First-principles data

Formula	Case	Theory	Remark	Isotropic ⁶⁷Zn hyperfine coupling [MHz]	Principal ⁶⁷Zn hyperfine value (smallest in size) [MHz]	Principal ⁶⁷Zn hyperfine value (middle in size) [MHz]	Principal ⁶⁷Zn hyperfine value (largest in size) [MHz]
amorphous InGaZnO4	Zn atom (neighbours O at 1.97, 2.01, 2.16 and 2.18 Å; nearest metal Ga at 2.68 Å; 1.9 Å from the defect) at an O vacancy holding one H (charge 0; as H on metal; the missing O was bonded to 1 In, 1 Ga and 1 Zn; nearest metals Ga at 1.9 Å, Zn at 1.9 Å, In at 2.5 Å, Ga at 2.6 Å and In at 2.9 Å)	LAK on r2SCAN geometries	not checked against measurements; a learned potential made the glass; it may ionize in a larger cell; the isotropic part lacks core polarization; this form is never the stable one in HSE06	117	107	109	134